DFT results

| Compound | Case | Method | Remark | Result |
|---|---|---|---|---|
| rock-salt MgO with 4 Be for Mg in 16 formula units | lowest arrangement found, stress-free, space group Pmn21, pseudocubic axes a ≤ b ≤ c | PBEsol on r²SCAN+rVV10 geometries | not checked against measurements | mean Born effective charge of O along a -1.92 e; mean Born effective charge of O along b -1.92 e; mean Born effective charge of O along c -1.92 e |
| anatase-type TiO2 doped with 1 Ti-site Mg and 2 O-site F per 16 formula units | relaxed to zero stress, lowest-energy configuration sampled, SG C2, axes as in ideal anatase, a ≤ b | PBEsol on r²SCAN+rVV10 geometries | not checked against measurements | mean Born effective charge of O along a -3.15 e; mean Born effective charge of O along b -3.15 e; mean Born effective charge of O along c -2.70 e; mean Born effective charge of F along a -1.43 e; mean Born effective charge of F along b -1.43 e; mean Born effective charge of F along c -1.65 e |
| Al-doped anatase TiO2 with 4 Al substituting for Ti and 2 oxygen vacancies per 8 formula units | relaxed to zero stress, lowest-energy configuration sampled, SG P1, axes as in ideal anatase, a ≤ b | PBEsol on r²SCAN+rVV10 geometries | not checked against measurements; the anatase cell is probably only metastable; the anatase cell is partly reconstructed | mean Born effective charge of O along a -2.14 e; mean Born effective charge of O along b -2.13 e; mean Born effective charge of O along c -2.44 e |
| anatase-structured TiO2–SnO2 ordered as a (001) superlattice | 1/1 cation monolayers per period, unstressed, I-4m2 phase, axes as in the undistorted anatase cell, a ≤ b | PBEsol on r²SCAN+rVV10 geometries | not checked against measurements | mean Born effective charge of O along a -2.62 e; mean Born effective charge of O along b -2.62 e; mean Born effective charge of O along c -2.43 e |
| TiO2 in the rutile structure with Mg on 1 of the Ti sites and F on 2 of the O sites in 8 formula units | zero-stress geometry in C2/m, lowest-energy atomic arrangement found, directions of the perfect rutile cell, taking a ≤ b | PBEsol on r²SCAN+rVV10 geometries | not checked against measurements | mean Born effective charge of O along a -2.73 e; mean Born effective charge of O along b -2.73 e; mean Born effective charge of O along c -3.43 e; mean Born effective charge of F along a -1.67 e; mean Born effective charge of F along b -1.67 e; mean Born effective charge of F along c -1.58 e |
| rutile TiO2 with 2 Sc for Ti and 1 O vacancy in 8 formula units | lowest arrangement found, (101) film clamped to the lattice of RuO2, space group P1, the ideal rutile cell's axes | PBEsol on r²SCAN+rVV10 geometries | not checked against measurements | mean Born effective charge of O along a -2.82 e; mean Born effective charge of O along b -2.71 e; mean Born effective charge of O along c -3.12 e |
| anatase cell of 16 TiO2 units with beryllium replacing 1 of the titanium atoms and 2 H in the interstices | relaxed to zero stress, lowest-energy configuration sampled, SG P1, axes as in ideal anatase, a ≤ b | PBEsol on r²SCAN+rVV10 geometries | not checked against measurements | mean Born effective charge of O along a -3.11 e; mean Born effective charge of O along b -3.14 e; mean Born effective charge of O along c -2.69 e; mean Born effective charge of H along a 0.86 e; mean Born effective charge of H along b 0.77 e; mean Born effective charge of H along c 0.54 e |
| RP Sr3Zr2O7 | (001) film at -2% biaxial strain, space group Cmc21, the ideal Ruddlesden-Popper cell's axes a ≤ b | PBEsol on r²SCAN+rVV10 geometries | not checked against measurements | mean Born effective charge of O along a -2.72 e; mean Born effective charge of O along b -2.72 e; mean Born effective charge of O along c -2.64 e |
| anatase-type TiO2 doped with 1 Ti-site La and 1 O-site F per 8 formula units | lowest-energy arrangement identified, unstressed, Cm, a ≤ b in the ideal anatase setting | PBEsol on r²SCAN+rVV10 geometries | not checked against measurements; functionals give different space groups | mean Born effective charge of O along a -2.76 e; mean Born effective charge of O along b -3.23 e; mean Born effective charge of O along c -2.85 e; mean Born effective charge of F along a -3.54 e; mean Born effective charge of F along b -0.90 e; mean Born effective charge of F along c -0.89 e |
| In-doped rutile TiO2 with 1 In replacing Ti and 1 interstitial H per 8 formula units | most stable configuration found, cell and ions fully relaxed, P1 symmetry, ideal rutile axes (a ≤ b) | PBEsol on r²SCAN+rVV10 geometries | not checked against measurements | mean Born effective charge of O along a -2.81 e; mean Born effective charge of O along b -2.83 e; mean Born effective charge of O along c -3.28 e; mean Born effective charge of H along a 0.84 e; mean Born effective charge of H along b 0.47 e; mean Born effective charge of H along c 0.39 e |
| perovskite-structured BaTiO3 | unstressed R3m structure, pseudo-cubic axes ordered a ≤ b ≤ c | PBEsol on r²SCAN+rVV10 geometries | not checked against measurements | mean Born effective charge of O along a -3.00 e; mean Born effective charge of O along b -3.00 e; mean Born effective charge of O along c -3.00 e |
| rutile-structured TiO2 with Ti-site Te substitution (1 in 8 f.u.) | stress-free, space group Cm, the ideal rutile cell's axes a ≤ b | PBEsol on r²SCAN+rVV10 geometries | not checked against measurements | mean Born effective charge of O along a -3.02 e; mean Born effective charge of O along b -3.02 e; mean Born effective charge of O along c -3.89 e |
| perovskite SrTiO3 supercell of 8 formula units with 1 Sr vacancy and 1 O vacancy | lowest-energy config. found, stress = 0, SG Cm, pseudocubic a ≤ b ≤ c | PBEsol on r²SCAN+rVV10 geometries | not checked against measurements | mean Born effective charge of O along a -3.12 e; mean Born effective charge of O along b -3.12 e; mean Born effective charge of O along c -3.01 e |
| perovskite (CaTiO3)_8 containing 3 Ca-site Y and 3 Ti-site Al | single quasirandom supercell with P1 symmetry at zero stress, pseudocubic axes a, b, c from shortest to longest | PBEsol on r²SCAN+rVV10 geometries | not checked against measurements | mean Born effective charge of O along a -2.71 e; mean Born effective charge of O along b -2.74 e; mean Born effective charge of O along c -2.69 e |
| rutile-type TiO2 with 2 substitutional Lu on the Ti sublattice and 1 vacancy on the O sublattice per 8-formula-unit cell | most stable configuration found, fully relaxed cell, orthorhombic Imm2, parent rutile axes with a ≤ b | PBEsol on r²SCAN+rVV10 geometries | not checked against measurements | mean Born effective charge of O along a -2.63 e; mean Born effective charge of O along b -2.63 e; mean Born effective charge of O along c -3.01 e |
| rutile TiO2 with 2 Al for Ti and 1 O vacancy in 16 formula units | lowest arrangement found, (110) film strained 50% of the way to the lattice of IrO2, space group Cm, the ideal rutile cell's axes a ≤ b | PBEsol on r²SCAN+rVV10 geometries | not checked against measurements; the rutile cell can't hold a distortion that may lower it; for one orientation of the dopants | mean Born effective charge of O along a -2.77 e; mean Born effective charge of O along b -2.77 e; mean Born effective charge of O along c -3.23 e |